Computed values

RbHgSnTe3 (Cmcm, orthorhombic)
functional: r²SCAN+rVV10
R at λ = 450 nm: 35 %
R at λ = 550 nm: 37 %
R at λ = 633 nm: 34 %
R at λ = 650 nm: 33 %

Sr3Ga4Sn2 (C2/m, monoclinic)
functional: DFT (r2SCAN)
real part of the dielectric constant at a wavelength of 633 nm: 12
imaginary relative permittivity (2nk) at 633 nm: 24

CuMnPdO4 (Imma, orthorhombic)
functional: r²SCAN+U
minimum Mn–O interatomic distance: 1.96 angstrom
minimum Cu–O interatomic distance: 1.99 angstrom
minimum Pd–O interatomic distance: 2.02 angstrom

Cs4Ca3PuCl12 (Im-3m, cubic)
functional: r²SCAN+U
plutonium site moment: 5.44 μB

SrCoZnGe2 (I-4m2, tetragonal)
functional: DFT (r2SCAN)
minimum Co–Ge interatomic distance: 2.50 angstrom
minimum Zn–Ge interatomic distance: 2.50 angstrom
minimum Sr–Ge interatomic distance: 3.25 angstrom

LaAgIn3 (C2/m, monoclinic)
functional: DFT (r2SCAN)
abs. cross section per particle volume (small sphere in water, 400–700 nm): 13 μm²/μm³
abs. cross section per particle volume (small sphere in water, 700–1350 nm): 3.6 μm²/μm³

Sc2Rh2Ga3 (C2/m, monoclinic)
functional: DFT (r2SCAN)
Im ε_inter at ħω = 3 eV: 14
Im ε_inter at ħω = 5 eV: 9.2

Mg8PtBi2 (C2/m, monoclinic)
functional: DFT (r2SCAN)
R at λ = 450 nm: 61 %
R at λ = 550 nm: 56 %
R at λ = 633 nm: 52 %
R at λ = 650 nm: 52 %

C20H23N3O7 (P1, triclinic)
functional: r²SCAN+rVV10 shifted to the HSE06 gap
absorption threshold for vertical transitions at α = 1 μm⁻¹: 2.92 eV
calculated absorption edge offset above E_g: 0.02 eV
absorption threshold for vertical transitions at α = 10 μm⁻¹: 3.00 eV
absorption coefficient at 589 nm from direct transitions: 0.00 per μm
ideal PCE at 0.5 μm absorber thickness (direct transitions only): 3.6 %

ordered Hf0.25Zr0.75Nb2 (R3m, rhombohedral)
functional: DFT (r2SCAN)
hafnium site moment: 0.15 μB

RbInNpCl6 (P42nm, tetragonal)
functional: r²SCAN+rVV10
minimum Np–Cl interatomic distance: 2.61 angstrom
minimum In–Cl interatomic distance: 3.08 angstrom
minimum Rb–Cl interatomic distance: 3.17 angstrom

Zr2PdCu (P4/mmm)
functional: DFT (r2SCAN)
R at λ = 450 nm: 36 %
R at λ = 550 nm: 57 %
R at λ = 633 nm: 61 %
R at λ = 650 nm: 61 %

Ca5In2As6 (Pbam, orthorhombic)
functional: r²SCAN+rVV10
K/G: 1.55
longitudinal sound velocity: 4.70 km s⁻¹
transverse acoustic velocity: 2.77 km s⁻¹
average speed of sound: 3.06 km s⁻¹
Debye temperature: 312 K
minimum lattice contribution to the thermal conductivity: 0.67 W/m·K

K2Li3GaO4 (P21/c, monoclinic)
functional: DFT (r2SCAN)
band gap E_g neglecting spin-orbit coupling (r2SCAN): 4.36 eV

ErIr3B2 (P6/mmm, hexagonal)
functional: DFT (r2SCAN)
DOS at the Fermi level: 0.30 per eV per atom

TiS2 (I4/m, tetragonal)
functional: DFT (r2SCAN)
V_zz(Ti): 2.23 ×10²¹ V/m²
EFG asymmetry parameter η at the Ti site: 0.89
Ti quadrupolar coupling magnitude: 13.3 MHz
highest pure quadrupole resonance frequency of titanium: 2.61 MHz